Relaxed structures from a DFT study of Ti substituting for Al at the Σ11 (113)[1-10] symmetric tilt grain boundary in L12 Al3Sc

They can include metastable forms and reference structures, such as a clean host or a free molecule. Learned potentials proposed many of the starting structures, and made any amorphous part.

A slab (Al131Sc44Ti), relaxed in r2SCAN with the first 24 atoms held:
176
Lattice="11.5587 0 0 -2.8897 9.5839 0 0 0 39.16" pbc="T T F"
Sc -1.445 7.403 18.724
Sc 4.334 7.403 18.724
Al -0.007 2.579 18.839
Al 2.896 2.579 18.839
Al 5.773 2.579 18.839
Al 8.675 2.579 18.839
Al 1.444 7.412 18.81
Al 7.224 7.412 18.81
Al 4.334 4.71 20.189
Al 10.114 4.71 20.189
Sc 1.444 4.84 20.193
Sc 7.224 4.84 20.193
Al 0.034 9.574 20.193
Al 2.855 9.574 20.193
Al 5.814 9.574 20.193
Al 8.635 9.574 20.193
Al -0.008 2.581 21.546
Al 2.897 2.581 21.546
Al 5.772 2.581 21.546
Al 8.677 2.581 21.546
Al 1.444 7.412 21.581
Al 7.224 7.412 21.581
Sc -1.445 7.401 21.663
Sc 4.334 7.401 21.663
Sc 1.446 4.729 6.496
Sc 7.226 4.729 6.496
Al -1.443 4.984 6.549
Al 4.336 4.984 6.55
Al 0.082 9.556 6.59
Al 2.809 9.557 6.589
Al 5.862 9.556 6.59
Al 8.589 9.557 6.589
Al 1.446 2.105 7.559
Al 7.225 2.105 7.558
Al 0.027 6.992 7.622
Al 2.866 6.992 7.622
Al 5.806 6.992 7.623
Al 8.645 6.992 7.622
Sc 4.336 2.245 7.658
Sc 10.115 2.245 7.658
Al 0 4.364 8.935
Al 2.891 4.365 8.937
Al 5.779 4.364 8.935
Al 8.671 4.365 8.937
Sc -1.444 9.122 8.987
Sc 4.336 9.122 8.987
Al 1.446 9.155 8.992
Al 7.225 9.155 8.992
Al 2.878 1.759 10.149
Al 8.658 1.759 10.149
Al -1.444 6.513 10.122
Al 4.336 6.513 10.122
Al 0.013 1.759 10.15
Al 5.792 1.759 10.15
Sc 1.446 6.52 10.216
Sc 7.225 6.52 10.216
Al 1.446 3.928 11.432
Sc 4.336 3.929 11.42
Al 7.225 3.928 11.432
Sc 10.115 3.929 11.419
Al -0.004 8.706 11.428
Al 2.897 8.706 11.428
Al 5.775 8.706 11.428
Al 8.677 8.705 11.428
Sc 1.446 1.319 12.644
Al 4.336 1.313 12.64
Sc 7.225 1.319 12.644
Al 10.115 1.313 12.64
Al -0.005 6.099 12.665
Al 2.897 6.099 12.665
Al 5.774 6.099 12.665
Al 8.676 6.099 12.665
Al -0.003 3.492 13.893
Al 2.894 3.491 13.894
Al 5.776 3.492 13.894
Al 8.674 3.491 13.894
Al -1.444 8.284 13.896
Sc 1.445 8.287 13.885
Al 4.335 8.284 13.895
Sc 7.225 8.287 13.885
Al 0.002 0.883 15.119
Al 2.887 0.883 15.119
Al 5.781 0.883 15.119
Al 8.667 0.883 15.119
Al 1.445 5.669 15.141
Al 7.225 5.67 15.141
Sc -1.444 5.663 15.162
Sc 4.335 5.663 15.162
Al 0.002 7.851 16.343
Al 2.887 7.85 16.342
Al 5.782 7.85 16.343
Al 8.666 7.85 16.342
Sc 1.445 3.052 16.358
Al 4.335 3.052 16.385
Sc 7.225 3.052 16.358
Al 10.114 3.052 16.385
Sc 4.334 0.419 17.575
Sc 10.113 0.419 17.575
Al 1.445 0.47 17.633
Al 7.224 0.47 17.633
Al 0.009 5.196 17.64
Al 2.88 5.196 17.641
Al 5.789 5.196 17.64
Al 8.659 5.197 17.641
Al 0.01 5.197 22.746
Al 2.878 5.197 22.747
Al 5.788 5.197 22.747
Al 8.658 5.197 22.747
Sc 4.334 0.42 22.809
Sc 10.113 0.42 22.805
Al 1.444 0.468 22.754
Al 7.223 0.47 22.756
Sc 1.443 3.046 24.02
Al 4.333 3.055 24.002
Sc 7.223 3.052 24.025
Al 10.112 3.051 24.009
Al 0.001 7.851 24.049
Al 2.888 7.852 24.049
Al 8.667 7.854 24.049
Al 5.78 7.854 24.052
Sc -1.447 5.667 25.231
Al 1.444 5.674 25.225
Sc 4.336 5.666 25.237
Al 7.224 5.677 25.229
Al 0.001 0.876 25.263
Al 2.89 0.88 25.269
Al 5.778 0.881 25.27
Al 8.668 0.88 25.262
Al 0.001 3.493 26.49
Al 2.885 3.482 26.482
Al 5.788 3.494 26.493
Al 8.666 3.5 26.497
Al -1.447 8.279 26.519
Sc 1.445 8.291 26.507
Al 4.335 8.274 26.528
Sc 7.223 8.292 26.516
Sc 1.438 1.316 27.732
Sc 7.242 1.317 27.727
Al 10.119 1.322 27.733
Al 0.008 6.091 27.708
Al 2.88 6.101 27.704
Al 5.798 6.091 27.718
Al 8.66 6.091 27.723
Al 4.355 1.319 27.782
Sc 4.311 3.941 28.907
Sc 10.114 3.923 28.945
Al 1.431 3.891 29.018
Al 0.015 8.736 28.995
Al 5.793 8.739 29.017
Al 8.66 8.737 29.006
Al 2.888 8.763 29.03
Al 7.204 3.871 29.069
Sc 1.452 6.496 30.143
Al -0.007 1.755 30.22
Al 2.909 1.762 30.229
Al 8.632 1.753 30.244
Al 4.333 6.539 30.157
Sc 7.233 6.522 30.181
Al -1.432 6.551 30.156
Ti 5.736 1.742 30.314
Al 2.905 4.349 31.505
Al 5.766 4.334 31.467
Al -0.019 4.395 31.527
Al 8.703 4.389 31.543
Al 1.465 9.106 31.504
Sc 4.364 9.144 31.543
Sc -1.446 9.213 31.485
Al 7.238 9.081 31.623
Al 7.278 2.325 32.573
Al 1.426 2.355 32.593
Al 5.685 6.828 32.582
Al 2.94 6.88 32.583
Al -0.017 7.002 32.574
Al 8.791 6.95 32.57
Sc 4.285 2.104 32.743
Sc 10.138 2.138 32.693

A slab (Al131Sc44Ti), relaxed in r2SCAN with the first 24 atoms held:
176
Lattice="11.5587 0 0 -2.8897 9.5839 0 0 0 39.16" pbc="T T F"
Sc -1.445 7.403 18.724
Sc 4.334 7.403 18.724
Al -0.007 2.579 18.839
Al 2.896 2.579 18.839
Al 5.773 2.579 18.839
Al 8.675 2.579 18.839
Al 1.444 7.412 18.81
Al 7.224 7.412 18.81
Al 4.334 4.71 20.189
Al 10.114 4.71 20.189
Sc 1.444 4.84 20.193
Sc 7.224 4.84 20.193
Al 0.034 9.574 20.193
Al 2.855 9.574 20.193
Al 5.814 9.574 20.193
Al 8.635 9.574 20.193
Al -0.008 2.581 21.546
Al 2.897 2.581 21.546
Al 5.772 2.581 21.546
Al 8.677 2.581 21.546
Al 1.444 7.412 21.581
Al 7.224 7.412 21.581
Sc -1.445 7.401 21.663
Sc 4.334 7.401 21.663
Sc 1.446 4.729 6.495
Sc 7.226 4.729 6.496
Al -1.443 4.984 6.549
Al 4.336 4.984 6.549
Al 0.082 9.556 6.59
Al 2.809 9.557 6.589
Al 5.862 9.556 6.59
Al 8.589 9.557 6.589
Al 1.446 2.105 7.559
Al 7.225 2.105 7.559
Al 0.027 6.992 7.623
Al 2.866 6.992 7.622
Al 5.806 6.992 7.623
Al 8.645 6.992 7.622
Sc 4.336 2.245 7.658
Sc 10.115 2.245 7.658
Al 0 4.365 8.935
Al 2.891 4.365 8.937
Al 5.779 4.364 8.935
Al 8.671 4.365 8.937
Sc -1.444 9.122 8.988
Sc 4.336 9.122 8.988
Al 1.446 9.155 8.992
Al 7.225 9.155 8.992
Al 2.878 1.759 10.149
Al 8.658 1.759 10.149
Al -1.444 6.513 10.123
Al 4.335 6.513 10.123
Al 0.013 1.759 10.15
Al 5.792 1.759 10.15
Sc 1.446 6.52 10.216
Sc 7.225 6.52 10.216
Al 1.446 3.928 11.432
Sc 4.335 3.929 11.42
Al 7.225 3.928 11.433
Sc 10.115 3.929 11.419
Al -0.005 8.706 11.428
Al 2.897 8.706 11.428
Al 5.775 8.706 11.428
Al 8.676 8.706 11.428
Sc 1.445 1.319 12.644
Al 4.335 1.313 12.64
Sc 7.225 1.319 12.644
Al 10.115 1.313 12.64
Al -0.005 6.099 12.665
Al 2.897 6.099 12.666
Al 5.774 6.099 12.665
Al 8.676 6.099 12.666
Al -0.003 3.492 13.894
Al 2.894 3.491 13.894
Al 5.776 3.492 13.894
Al 8.673 3.492 13.894
Al -1.445 8.284 13.895
Sc 1.445 8.288 13.885
Al 4.335 8.284 13.896
Sc 7.224 8.288 13.885
Al 0.002 0.883 15.119
Al 2.887 0.883 15.119
Al 5.781 0.883 15.119
Al 8.667 0.883 15.119
Al 1.445 5.67 15.141
Al 7.225 5.67 15.141
Sc -1.444 5.663 15.163
Sc 4.335 5.663 15.162
Al 0.002 7.85 16.343
Al 2.887 7.85 16.342
Al 5.782 7.85 16.343
Al 8.666 7.85 16.342
Sc 1.445 3.052 16.358
Al 4.335 3.052 16.385
Sc 7.224 3.052 16.358
Al 10.114 3.052 16.385
Sc 4.334 0.418 17.575
Sc 10.114 0.419 17.576
Al 1.445 0.47 17.634
Al 7.224 0.471 17.634
Al 0.01 5.196 17.64
Al 2.88 5.197 17.641
Al 5.79 5.197 17.64
Al 8.659 5.196 17.641
Al 0.009 5.196 22.748
Al 2.881 5.197 22.745
Al 5.787 5.195 22.743
Al 8.661 5.196 22.744
Sc 4.335 0.421 22.81
Sc 10.115 0.419 22.802
Al 1.445 0.471 22.755
Al 7.225 0.471 22.754
Al 10.114 3.05 24.008
Sc 1.448 3.054 24.023
Al 4.334 3.053 24.01
Sc 7.222 3.051 24.023
Al 5.778 7.856 24.044
Al 8.669 7.853 24.047
Al 0.002 7.855 24.052
Al 2.888 7.854 24.052
Sc -1.44 5.664 25.231
Al 1.448 5.673 25.241
Sc 4.333 5.667 25.228
Al 7.225 5.674 25.214
Al 0.005 0.881 25.258
Al 2.888 0.88 25.27
Al 5.783 0.878 25.267
Al 8.663 0.88 25.258
Al 0.01 3.491 26.49
Al 2.888 3.497 26.501
Al 5.781 3.497 26.501
Al 8.664 3.49 26.489
Al -1.44 8.277 26.519
Sc 1.447 8.293 26.52
Al 4.331 8.284 26.512
Sc 7.223 8.285 26.497
Sc 1.446 1.32 27.74
Al 4.332 1.319 27.745
Sc 7.217 1.322 27.742
Al 10.111 1.316 27.707
Al 0.017 6.087 27.733
Al 2.886 6.096 27.74
Al 5.784 6.088 27.694
Al 8.668 6.076 27.694
Sc 10.122 3.896 28.93
Al 1.444 3.904 29.049
Sc 4.331 3.92 28.962
Al 0.003 8.715 29.009
Al 2.872 8.734 29.016
Al 5.772 8.738 28.968
Al 8.67 8.728 28.964
Al 7.202 3.905 29.091
Al -1.455 6.522 30.138
Al 4.39 6.537 30.148
Sc 7.244 6.541 30.089
Al -0.004 1.734 30.221
Al 2.882 1.724 30.24
Al 8.671 1.751 30.203
Sc 1.443 6.508 30.22
Al 5.784 1.833 30.269
Al 8.643 4.348 31.453
Al 7.208 9.112 31.457
Sc -1.472 9.153 31.491
Sc 4.326 9.231 31.457
Al -0.031 4.344 31.553
Al 2.919 4.311 31.551
Al 1.437 9.05 31.614
Ti 5.753 4.54 31.705
Al 3.196 6.808 32.544
Al 1.395 2.298 32.604
Al 7.193 2.372 32.566
Al -0.201 6.865 32.563
Al 8.6 6.874 32.574
Sc 4.309 2.076 32.721
Sc 10.087 2.083 32.665
Al 5.814 7.126 32.651

A slab (Al131Sc44Ti), relaxed in r2SCAN with the first 24 atoms held:
176
Lattice="11.5587 0 0 -2.8897 9.5839 0 0 0 39.16" pbc="T T F"
Sc -1.445 7.403 18.724
Sc 4.334 7.403 18.724
Al -0.007 2.579 18.839
Al 2.896 2.579 18.839
Al 5.773 2.579 18.839
Al 8.675 2.579 18.839
Al 1.444 7.412 18.81
Al 7.224 7.412 18.81
Al 4.334 4.71 20.189
Al 10.114 4.71 20.189
Sc 1.444 4.84 20.193
Sc 7.224 4.84 20.193
Al 0.034 9.574 20.193
Al 2.855 9.574 20.193
Al 5.814 9.574 20.193
Al 8.635 9.574 20.193
Al -0.008 2.581 21.546
Al 2.897 2.581 21.546
Al 5.772 2.581 21.546
Al 8.677 2.581 21.546
Al 1.444 7.412 21.581
Al 7.224 7.412 21.581
Sc -1.445 7.401 21.663
Sc 4.334 7.401 21.663
Sc 1.381 4.768 6.503
Sc 7.285 4.772 6.504
Ti 4.337 4.866 6.5
Al 8.73 0.004 6.559
Al -1.447 4.999 6.581
Al 0.077 9.512 6.571
Al 2.829 9.529 6.563
Al 8.597 9.57 6.565
Al 1.461 2.114 7.528
Al 7.213 2.121 7.557
Al 2.902 6.936 7.588
Al 5.768 6.955 7.566
Sc 4.334 2.161 7.728
Sc 10.118 2.259 7.657
Al 0.009 6.998 7.677
Al 8.661 7.016 7.656
Al 2.92 4.364 8.884
Al 5.754 4.367 8.881
Al 0.001 4.372 8.952
Al 8.666 4.374 8.953
Al 1.452 9.123 8.988
Sc 4.332 9.128 8.979
Sc -1.44 9.152 8.99
Al 7.218 9.153 8.96
Al 8.661 1.76 10.149
Al -1.444 6.526 10.14
Al 4.335 6.505 10.107
Al 0.004 1.761 10.155
Al 2.88 1.764 10.167
Al 5.797 1.762 10.162
Sc 1.458 6.516 10.221
Sc 7.212 6.529 10.209
Al 1.448 3.929 11.432
Sc 4.337 3.932 11.421
Al 7.222 3.93 11.425
Sc 10.114 3.928 11.425
Al -0.002 8.705 11.43
Al 2.899 8.705 11.428
Al 5.775 8.711 11.422
Al 8.671 8.712 11.424
Sc 1.445 1.319 12.644
Al 4.337 1.314 12.646
Sc 7.226 1.317 12.642
Al 10.113 1.313 12.639
Al -0.004 6.098 12.666
Al 2.897 6.097 12.669
Al 5.775 6.099 12.665
Al 8.672 6.101 12.662
Al -0.004 3.489 13.895
Al 2.897 3.488 13.896
Al 5.775 3.489 13.893
Al 8.672 3.489 13.893
Al -1.446 8.283 13.893
Sc 1.446 8.284 13.887
Al 4.335 8.284 13.897
Sc 7.223 8.286 13.882
Al 0 0.883 15.118
Al 2.889 0.882 15.12
Al 5.782 0.882 15.122
Al 8.665 0.882 15.12
Al 1.446 5.669 15.142
Al 7.224 5.67 15.14
Sc -1.444 5.662 15.162
Sc 4.335 5.663 15.161
Al 0.003 7.849 16.342
Al 8.665 7.849 16.342
Al 2.888 7.851 16.343
Al 5.781 7.851 16.343
Sc 1.444 3.051 16.359
Al 4.335 3.052 16.387
Sc 7.225 3.052 16.359
Al 10.114 3.052 16.387
Sc 4.334 0.418 17.577
Sc 10.114 0.419 17.575
Al 1.445 0.47 17.634
Al 7.224 0.47 17.634
Al 0.009 5.195 17.641
Al 2.881 5.196 17.641
Al 5.788 5.196 17.639
Al 8.659 5.196 17.641
Al 0.009 5.197 22.746
Al 2.88 5.197 22.745
Al 5.789 5.197 22.746
Al 8.659 5.197 22.746
Sc 4.334 0.42 22.807
Sc 10.114 0.419 22.807
Al 1.445 0.47 22.754
Al 7.224 0.469 22.754
Sc 1.445 3.051 24.02
Al 4.335 3.053 24.006
Sc 7.224 3.051 24.02
Al 10.114 3.053 24.007
Al 0.001 7.854 24.051
Al 2.888 7.854 24.05
Al 5.78 7.854 24.05
Al 8.667 7.854 24.05
Sc -1.445 5.668 25.232
Al 1.445 5.673 25.229
Sc 4.335 5.668 25.232
Al 7.224 5.673 25.229
Al 0.004 0.879 25.263
Al 2.886 0.88 25.264
Al 5.783 0.879 25.263
Al 8.665 0.879 25.264
Al 0.005 3.493 26.49
Al 2.885 3.493 26.49
Al 5.784 3.493 26.49
Al 8.665 3.493 26.49
Al -1.444 8.278 26.523
Sc 1.445 8.29 26.511
Al 4.335 8.278 26.523
Sc 7.224 8.29 26.511
Sc 1.445 1.318 27.739
Al 4.334 1.319 27.719
Sc 7.224 1.318 27.739
Al 10.114 1.319 27.719
Al 0.007 6.089 27.718
Al 2.883 6.089 27.718
Al 5.787 6.089 27.718
Al 8.663 6.089 27.718
Sc 4.334 3.908 28.937
Sc 10.113 3.908 28.937
Al 1.444 3.902 29.031
Al 7.224 3.902 29.031
Al 0.012 8.73 29.003
Al 2.877 8.73 29.004
Al 5.792 8.73 29.003
Al 8.656 8.73 29.004
Al 0 1.753 30.218
Al 2.889 1.753 30.219
Al 5.779 1.753 30.218
Al 8.669 1.753 30.219
Al -1.445 6.541 30.157
Sc 1.445 6.509 30.168
Al 4.335 6.541 30.157
Sc 7.224 6.509 30.168
Al -0.025 4.38 31.532
Al 2.914 4.38 31.531
Al 5.754 4.38 31.532
Al 8.694 4.38 31.531
Sc -1.445 9.216 31.493
Sc 4.334 9.216 31.492
Al 1.445 9.074 31.6
Al 7.224 9.074 31.601
Al 1.445 2.37 32.603
Al 7.225 2.37 32.603
Al -0.084 6.943 32.563
Al 2.973 6.943 32.561
Al 5.696 6.944 32.563
Al 8.752 6.943 32.561
Sc 4.334 2.117 32.66
Sc 10.114 2.117 32.66

A slab (Al131Sc44Ti), relaxed in r2SCAN with the first 24 atoms held:
176
Lattice="11.5587 0 0 -2.8897 9.5839 0 0 0 39.16" pbc="T T F"
Sc -1.445 7.403 18.724
Sc 4.334 7.403 18.724
Al -0.007 2.579 18.839
Al 2.896 2.579 18.839
Al 5.773 2.579 18.839
Al 8.675 2.579 18.839
Al 1.444 7.412 18.81
Al 7.224 7.412 18.81
Al 4.334 4.71 20.189
Al 10.114 4.71 20.189
Sc 1.444 4.84 20.193
Sc 7.224 4.84 20.193
Al 0.034 9.574 20.193
Al 2.855 9.574 20.193
Al 5.814 9.574 20.193
Al 8.635 9.574 20.193
Al -0.008 2.581 21.546
Al 2.897 2.581 21.546
Al 5.772 2.581 21.546
Al 8.677 2.581 21.546
Al 1.444 7.412 21.581
Al 7.224 7.412 21.581
Sc -1.445 7.401 21.663
Sc 4.334 7.401 21.663
Sc 1.392 4.771 6.535
Sc 7.277 4.766 6.538
Al 2.96 0 6.582
Al 11.496 0.004 6.583
Al -1.446 5.015 6.552
Al 2.798 9.556 6.585
Al 5.868 9.556 6.586
Al 7.213 2.129 7.546
Al 1.458 2.15 7.571
Al 2.874 6.981 7.64
Al 5.799 6.986 7.641
Sc 4.336 2.21 7.72
Sc 10.115 2.265 7.655
Al 0.014 7.011 7.657
Al 8.654 7.014 7.654
Al 2.89 4.368 8.91
Al 5.785 4.364 8.912
Al -0.009 4.374 8.954
Al 8.676 4.371 8.956
Sc -1.442 9.149 8.99
Al 1.45 9.129 8.981
Sc 4.333 9.124 8.97
Al 7.221 9.153 8.982
Al 8.657 1.757 10.15
Al -1.444 6.528 10.135
Al 4.336 6.531 10.149
Al 0.01 1.767 10.155
Al 2.877 1.761 10.166
Al 5.797 1.752 10.163
Sc 1.451 6.517 10.227
Sc 7.219 6.519 10.226
Al 1.448 3.924 11.424
Sc 4.338 3.934 11.402
Al 7.222 3.923 11.421
Sc 10.112 3.925 11.425
Al -0.001 8.705 11.428
Al 2.901 8.708 11.431
Al 5.773 8.711 11.428
Al 8.67 8.709 11.425
Sc 1.443 1.313 12.645
Al 4.336 1.319 12.645
Al 10.113 1.315 12.646
Sc 7.227 1.319 12.651
Al -0.002 6.094 12.67
Al 2.896 6.096 12.67
Al 5.776 6.098 12.67
Al 8.672 6.096 12.669
Al -0.002 3.49 13.894
Al 2.895 3.491 13.888
Al 5.775 3.493 13.89
Al 8.672 3.491 13.896
Al -1.444 8.282 13.894
Sc 1.446 8.285 13.885
Al 4.335 8.283 13.893
Sc 7.224 8.286 13.886
Al 0.002 0.882 15.12
Al 2.887 0.882 15.119
Al 5.781 0.883 15.12
Al 8.668 0.883 15.122
Al 1.446 5.67 15.144
Al 7.224 5.67 15.144
Sc -1.444 5.662 15.163
Sc 4.335 5.664 15.162
Al 0.002 7.85 16.343
Al 5.782 7.85 16.344
Al 8.666 7.849 16.344
Al 2.888 7.85 16.342
Sc 1.446 3.051 16.358
Al 4.335 3.053 16.383
Sc 7.224 3.052 16.358
Al 10.114 3.051 16.387
Sc 4.334 0.419 17.574
Sc 10.114 0.418 17.576
Al 1.445 0.469 17.632
Al 7.224 0.47 17.635
Al 0.01 5.196 17.64
Al 2.881 5.196 17.641
Al 5.788 5.196 17.64
Al 8.659 5.197 17.641
Al 0.009 5.196 22.745
Al 2.88 5.197 22.746
Al 5.788 5.196 22.746
Al 8.659 5.197 22.745
Sc 4.335 0.42 22.807
Sc 10.113 0.42 22.808
Al 1.445 0.47 22.753
Al 7.224 0.47 22.753
Sc 1.443 3.05 24.02
Al 4.335 3.052 24.003
Sc 7.226 3.051 24.019
Al 10.114 3.053 24.003
Al 2.888 7.856 24.048
Al 5.78 7.855 24.048
Al 0.002 7.854 24.05
Al 8.666 7.854 24.05
Sc -1.446 5.666 25.227
Al 1.445 5.673 25.232
Sc 4.335 5.667 25.228
Al 7.223 5.672 25.234
Al 0.001 0.881 25.268
Al 2.889 0.881 25.265
Al 5.783 0.882 25.264
Al 8.666 0.882 25.267
Al 0 3.492 26.491
Al 2.888 3.49 26.482
Al 5.782 3.488 26.483
Al 8.668 3.49 26.493
Al -1.446 8.283 26.517
Sc 1.446 8.291 26.512
Al 4.335 8.284 26.519
Sc 7.222 8.289 26.512
Sc 1.446 1.325 27.747
Al 4.337 1.315 27.73
Sc 7.223 1.319 27.748
Al 10.112 1.315 27.737
Al -0.001 6.094 27.711
Al 2.889 6.091 27.71
Al 5.781 6.092 27.712
Al 8.668 6.093 27.713
Sc 4.335 3.916 28.916
Al 1.442 3.911 29.004
Al 7.227 3.907 29.011
Sc 10.113 3.913 28.951
Al 0.007 8.736 28.998
Al 2.885 8.733 29.011
Al 5.786 8.732 29.01
Al 8.659 8.736 29
Sc 1.435 6.521 30.123
Sc 7.234 6.521 30.132
Al 8.664 1.745 30.235
Al 0 1.757 30.229
Al 2.88 1.774 30.237
Al 5.794 1.762 30.24
Al -1.446 6.55 30.16
Al 4.337 6.52 30.246
Al -0.006 4.392 31.536
Al 2.913 4.385 31.491
Al 5.756 4.38 31.507
Al 8.674 4.385 31.534
Sc -1.45 9.218 31.496
Sc 4.341 9.184 31.516
Al 1.454 9.062 31.564
Al 7.216 9.066 31.597
Al 8.736 6.939 32.571
Al -0.065 6.952 32.568
Sc 4.333 2.112 32.665
Sc 10.117 2.127 32.667
Al 1.462 2.402 32.682
Al 7.215 2.378 32.675
Al 2.893 6.847 32.684
Al 5.772 6.834 32.696
Ti 4.31 4.845 33.8

A slab (Al131Sc44Ti, net moment 1.5 μB), relaxed in r2SCAN with the first 24 atoms held:
176
Lattice="11.5587 0 0 -2.8897 9.5839 0 0 0 39.16" pbc="T T F"
Sc -1.445 7.403 18.724
Sc 4.334 7.403 18.724
Al -0.007 2.579 18.839
Al 2.896 2.579 18.839
Al 5.773 2.579 18.839
Al 8.675 2.579 18.839
Al 1.444 7.412 18.81
Al 7.224 7.412 18.81
Al 4.334 4.71 20.189
Al 10.114 4.71 20.189
Sc 1.444 4.84 20.193
Sc 7.224 4.84 20.193
Al 0.034 9.574 20.193
Al 2.855 9.574 20.193
Al 5.814 9.574 20.193
Al 8.635 9.574 20.193
Al -0.008 2.581 21.546
Al 2.897 2.581 21.546
Al 5.772 2.581 21.546
Al 8.677 2.581 21.546
Al 1.444 7.412 21.581
Al 7.224 7.412 21.581
Sc -1.445 7.401 21.663
Sc 4.334 7.401 21.663
Sc 1.446 4.729 6.495
Sc 7.226 4.729 6.495
Al -1.443 4.984 6.549
Al 4.336 4.983 6.549
Al 0.082 9.556 6.59
Al 2.809 9.557 6.589
Al 5.862 9.556 6.59
Al 8.589 9.557 6.589
Al 1.446 2.104 7.558
Al 7.225 2.104 7.559
Al 0.027 6.992 7.623
Al 2.866 6.992 7.622
Al 5.806 6.992 7.623
Al 8.645 6.992 7.621
Sc 4.336 2.245 7.658
Sc 10.115 2.245 7.658
Al 0 4.364 8.935
Al 2.891 4.365 8.937
Al 5.779 4.364 8.935
Al 8.671 4.365 8.937
Sc -1.444 9.122 8.988
Sc 4.336 9.122 8.988
Al 1.446 9.155 8.992
Al 7.225 9.154 8.992
Al 2.878 1.759 10.149
Al 8.658 1.759 10.149
Al -1.444 6.513 10.123
Al 4.335 6.513 10.123
Al 0.013 1.759 10.15
Al 5.792 1.759 10.15
Sc 1.446 6.52 10.216
Sc 7.225 6.52 10.216
Al 1.446 3.928 11.432
Sc 4.335 3.929 11.42
Al 7.225 3.928 11.432
Sc 10.115 3.929 11.419
Al -0.004 8.706 11.428
Al 2.897 8.706 11.428
Al 5.775 8.706 11.428
Al 8.676 8.706 11.428
Sc 1.446 1.319 12.644
Al 4.335 1.313 12.64
Sc 7.225 1.319 12.644
Al 10.115 1.313 12.64
Al -0.005 6.099 12.665
Al 2.896 6.099 12.666
Al 5.774 6.099 12.665
Al 8.676 6.099 12.666
Al -0.003 3.492 13.893
Al 2.894 3.492 13.894
Al 5.776 3.492 13.894
Al 8.674 3.492 13.893
Al -1.444 8.283 13.895
Sc 1.445 8.288 13.885
Al 4.335 8.284 13.896
Sc 7.224 8.288 13.885
Al 0.002 0.883 15.119
Al 2.888 0.883 15.119
Al 5.781 0.883 15.119
Al 8.667 0.883 15.119
Al 1.445 5.67 15.141
Al 7.225 5.67 15.141
Sc -1.444 5.663 15.163
Sc 4.335 5.663 15.163
Al 0.002 7.85 16.343
Al 2.887 7.85 16.342
Al 5.782 7.85 16.343
Al 8.666 7.85 16.342
Sc 1.445 3.052 16.357
Al 4.335 3.052 16.385
Sc 7.225 3.052 16.358
Al 10.114 3.052 16.385
Sc 4.334 0.418 17.575
Sc 10.113 0.419 17.575
Al 1.445 0.471 17.634
Al 7.224 0.47 17.634
Al 0.01 5.196 17.64
Al 2.88 5.196 17.641
Al 5.789 5.196 17.641
Al 8.659 5.196 17.641
Al 0.009 5.197 22.747
Al 2.879 5.199 22.746
Al 5.789 5.197 22.747
Al 8.659 5.197 22.748
Sc 4.333 0.421 22.806
Sc 10.115 0.419 22.805
Al 1.445 0.469 22.757
Al 7.224 0.471 22.754
Sc 1.446 3.055 24.021
Al 4.334 3.054 24.009
Sc 7.223 3.054 24.023
Al 10.115 3.05 24.009
Al 0.001 7.855 24.05
Al 2.886 7.853 24.049
Al 5.783 7.852 24.049
Al 8.667 7.854 24.05
Sc -1.444 5.665 25.232
Al 1.449 5.672 25.245
Sc 4.334 5.67 25.231
Al 7.22 5.672 25.246
Al 0.003 0.878 25.262
Al 2.888 0.88 25.264
Al 5.781 0.881 25.265
Al 8.667 0.88 25.264
Al 0.001 3.486 26.489
Al 2.883 3.502 26.494
Al 5.786 3.504 26.495
Al 8.671 3.488 26.489
Al -1.445 8.28 26.515
Sc 1.449 8.285 26.508
Al 4.335 8.28 26.528
Sc 7.219 8.287 26.51
Sc 1.446 1.32 27.734
Al 4.338 1.296 27.725
Sc 7.224 1.322 27.733
Al 10.11 1.306 27.732
Al 0.012 6.082 27.715
Al 8.659 6.083 27.713
Al 2.923 6.106 27.783
Al 5.745 6.108 27.782
Sc 4.335 3.878 28.941
Sc 10.114 3.903 28.941
Al 1.445 3.894 29.032
Al 7.226 3.897 29.031
Al 0.013 8.726 28.984
Al 2.923 8.685 29.034
Al 5.746 8.687 29.036
Al 8.658 8.728 28.986
Al 0.002 1.741 30.217
Al 2.884 1.738 30.227
Al 5.788 1.736 30.225
Al 8.667 1.739 30.217
Al -1.445 6.524 30.201
Sc 1.392 6.495 30.17
Sc 7.276 6.502 30.166
Ti 4.334 6.502 30.372
Al -0.029 4.352 31.546
Al 2.904 4.357 31.526
Al 5.758 4.376 31.527
Al 8.711 4.372 31.541
Al 1.439 9.068 31.531
Al 7.232 9.091 31.523
Sc -1.443 9.188 31.465
Sc 4.334 9.265 31.608
Al 1.454 2.353 32.608
Al 7.217 2.428 32.624
Al -0.052 6.923 32.646
Al 8.711 6.938 32.648
Sc 4.348 2.048 32.68
Sc 10.104 2.081 32.664
Al 2.837 6.964 32.678
Al 5.839 6.979 32.677
